First-principles data

## C8H7O9Tb (P-1)
r2SCAN+rVV10 results
O 2p orbital occupancy per atom: 4.7
oxygen 2p band centre (filled states only, valence band top at zero): -3.20 eV

## Sc8P3Te4S (R-3m)
DFT-r2SCAN results
Sc 3d orbital occupancy per atom: 1.9
Sc 3d-band center vs. E$_{F}$ (occupied states): -2.94 eV
P 3p orbital occupancy per atom: 4.1
P 3p-band center vs. E$_{F}$ (occupied states): -3.61 eV
Te 5s orbital occupancy per atom: 1.7
Te 5s-band center vs. E$_{F}$ (occupied states): -12.27 eV

## Fr3As2Br9 (P-3m1)
r2SCAN+rVV10 results
As 4s orbital occupancy per atom: 1.9
arsenic 4s band centre (filled states only, valence band top at zero): -9.72 eV
As 4p orbital occupancy per atom: 2.4
Br 4p orbital occupancy per atom: 5.4
bromine 4p band centre (filled states only, valence band top at zero): -1.78 eV

## GaZrHf$_{2}$ (#123)
DFT-r2SCAN results
Ga 4p orbital occupancy per atom: 2.5
Ga 4p-band center vs. E$_{F}$ (occupied states): -2.62 eV

## potassium lutetium double phosphate (#11)
DFT-r2SCAN results
K 3p orbital occupancy per atom: 6.0
potassium 3p band centre (filled states only, valence band top at zero): -11.40 eV
Lu 5d orbital occupancy per atom: 1.2
lutetium 5d band centre (filled states only, valence band top at zero): -3.45 eV
Lu 4f orbital occupancy per atom: 14
lutetium 4f band centre (filled states only, valence band top at zero): -2.04 eV

## AlAg$_{6}$Mg$_{5}$ (#71)
DFT-r2SCAN results
Ag 4d orbital occupancy per atom: 9.9
Ag 4d-band center vs. E$_{F}$ (occupied states): -5.54 eV
Al 3p orbital occupancy per atom: 3.2
Al 3p-band center vs. E$_{F}$ (occupied states): -3.26 eV

## C$_{17}$H$_{17}$FO$_{2}$ (#2)
r2SCAN+rVV10 results
F 2p orbital occupancy per atom: 5.2
fluorine 2p band centre (filled states only, valence band top at zero): -6.10 eV

## SnFe$_{4}$Zr (#216)
DFT-r2SCAN results
Zr 4d orbital occupancy per atom: 3.3
Zr 4d-band center vs. E$_{F}$ (occupied states): -2.23 eV
Fe 3d orbital occupancy per atom: 6.7
Fe 3d-band center vs. E$_{F}$ (occupied states): -2.45 eV
Sn 5s orbital occupancy per atom: 1.4
Sn 5s-band center vs. E$_{F}$ (occupied states): -8.28 eV

## Y2ScZn6 (P6/mmm)
DFT-r2SCAN results
Y 4d orbital occupancy per atom: 2.7
Y 4d-band center vs. E$_{F}$ (occupied states): -1.98 eV
Sc 3d orbital occupancy per atom: 2.1
Sc 3d-band center vs. E$_{F}$ (occupied states): -1.47 eV
Zn 3d orbital occupancy per atom: 9.9
Zn 3d-band center vs. E$_{F}$ (occupied states): -7.28 eV

## Rb$_{6}$O (#176)
DFT-r2SCAN results
Rb 4p orbital occupancy per atom: 6.0
Rb 4p-band center vs. E$_{F}$ (occupied states): -13.20 eV
O 2p orbital occupancy per atom: 5.4
O 2p-band center vs. E$_{F}$ (occupied states): -1.87 eV

## potassium dibromotetranitroplatinate(IV) (#14)
DFT-r2SCAN results
K 3p orbital occupancy per atom: 6.0
potassium 3p band centre (filled states only, valence band top at zero): -11.54 eV
Pt 5d orbital occupancy per atom: 8.3
platinum 5d band centre (filled states only, valence band top at zero): -3.42 eV
N 2p orbital occupancy per atom: 2.5
nitrogen 2p band centre (filled states only, valence band top at zero): -7.56 eV

## RhNb$_{15}$ (#221)
DFT-r2SCAN results
Nb 4d orbital occupancy per atom: 4.2
Nb 4d-band center vs. E$_{F}$ (occupied states): -1.72 eV
Rh 4d orbital occupancy per atom: 8.1
Rh 4d-band center vs. E$_{F}$ (occupied states): -3.04 eV

## CuPdIrS4 (Imma)
DFT-r2SCAN results
Cu 3d orbital occupancy per atom: 9.6
Cu 3d-band center vs. E$_{F}$ (occupied states): -2.45 eV
Pd 4d orbital occupancy per atom: 8.6
Pd 4d-band center vs. E$_{F}$ (occupied states): -4.30 eV
Ir 5d orbital occupancy per atom: 7.5
Ir 5d-band center vs. E$_{F}$ (occupied states): -3.09 eV

## Bi$_{2}$Se$_{2}$Cl$_{7}$ (#85)
r2SCAN+rVV10 results
Bi 6s orbital occupancy per atom: 2.0
bismuth 6s band centre (filled states only, valence band top at zero): -8.70 eV
Bi 6p orbital occupancy per atom: 1.8
Se 4p orbital occupancy per atom: 3.7
Cl 3p orbital occupancy per atom: 5.5
chlorine 3p band centre (filled states only, valence band top at zero): -1.35 eV

## SnSr$_{2}$Sb$_{2}$ (#127)
r2SCAN+rVV10 results
Sn 5s orbital occupancy per atom: 1.8
Sn 5s-band center vs. E$_{F}$ (occupied states): -6.80 eV
Sn 5p orbital occupancy per atom: 2.9
Sn 5p-band center vs. E$_{F}$ (occupied states): -2.37 eV
Sb 5s orbital occupancy per atom: 1.8
Sb 5s-band center vs. E$_{F}$ (occupied states): -9.60 eV

## La17Al4Ge9N33 (F-43m)
DFT-r2SCAN results
La 5d orbital occupancy per atom: 1.3
lanthanum 5d band centre (filled states only, valence band top at zero): -2.08 eV
La 4f orbital occupancy per atom: 0.2
lanthanum 4f band centre (filled states only, valence band top at zero): -1.17 eV
Al 3p orbital occupancy per atom: 0.8
aluminum 3p band centre (filled states only, valence band top at zero): -2.86 eV

## AlCu$_{3}$Ni$_{6}$ (#11)
DFT-r2SCAN results
Ni 3d orbital occupancy per atom: 8.9
Ni 3d-band center vs. E$_{F}$ (occupied states): -1.83 eV
Cu 3d orbital occupancy per atom: 9.7
Cu 3d-band center vs. E$_{F}$ (occupied states): -2.93 eV
Al 3p orbital occupancy per atom: 2.5
Al 3p-band center vs. E$_{F}$ (occupied states): -4.35 eV

## IrNiGe$_{2}$ (#11)
DFT-r2SCAN results
Ni 3d orbital occupancy per atom: 8.8
Ni 3d-band center vs. E$_{F}$ (occupied states): -2.28 eV
Ir 5d orbital occupancy per atom: 8.1
Ir 5d-band center vs. E$_{F}$ (occupied states): -3.24 eV
Ge 4s orbital occupancy per atom: 1.5
Ge 4s-band center vs. E$_{F}$ (occupied states): -9.17 eV

## PtPd$_{5}$Sc$_{4}$ (#12)
DFT-r2SCAN results
Sc 3d orbital occupancy per atom: 1.7
Sc 3d-band center vs. E$_{F}$ (occupied states): -2.82 eV
Pd 4d orbital occupancy per atom: 9.3
Pd 4d-band center vs. E$_{F}$ (occupied states): -3.56 eV
Pt 5d orbital occupancy per atom: 9.0
Pt 5d-band center vs. E$_{F}$ (occupied states): -3.81 eV

## VPd$_{2}$Te$_{4}$ (#12)
DFT-r2SCAN results
Te 5p orbital occupancy per atom: 4.2
Te 5p-band center vs. E$_{F}$ (occupied states): -3.56 eV

## RaLuAgS3 (C2/m)
DFT-r2SCAN results
Ag 4d orbital occupancy per atom: 9.9
silver 4d band centre (filled states only, valence band top at zero): -3.26 eV
Lu 5d orbital occupancy per atom: 1.8
Lu 4f orbital occupancy per atom: 14
lutetium 4f band centre (filled states only, valence band top at zero): -4.73 eV
S 3p orbital occupancy per atom: 5.0

## Sr2Cu4GaSn3 (P-4m2)
DFT-r2SCAN results
Sn 5s orbital occupancy per atom: 1.6
Sn 5s-band center vs. E$_{F}$ (occupied states): -7.46 eV
Sn 5p orbital occupancy per atom: 3.4
Sn 5p-band center vs. E$_{F}$ (occupied states): -2.53 eV

## gamma-Si3N4 (Fd-3m)
DFT-r2SCAN results
Si 3p orbital occupancy per atom: 1.1
silicon 3p band centre (filled states only, valence band top at zero): -4.70 eV
N 2p orbital occupancy per atom: 4.5
nitrogen 2p band centre (filled states only, valence band top at zero): -3.55 eV

## Cs2CoPd3F12 (P-1)
r2SCAN+U results
F 2p orbital occupancy per atom: 5.6
fluorine 2p band centre (filled states only, valence band top at zero): -4.33 eV